Calculated properties

1. PtZn2Al (P63/mmc, hexagonal), neutral Pt(Zn) center, 32-atom host supercell: DFT-HSE06 density of states within about 0.4 eV of the Fermi level 0.215 states/eV per atom
2. CoPtNi3Al3 (Pm, monoclinic), neutral V(Al) center (site 2 of 3), supercell size: 24 atoms, reference: pure elements: PET-OMat-S (machine-learned potential) defect formation energy 2.9 eV
3. gray As (R-3m), sheet, 2 layers: DFT (LDA) electron affinity 4.3 eV
4. Sr2Au4AgGa3 (C222, orthorhombic), Sn(Ga) center (4-fold site), 1 out of 9: DFT-HSE06 density of states within about 0.4 eV of the Fermi level 0.362 states/eV per atom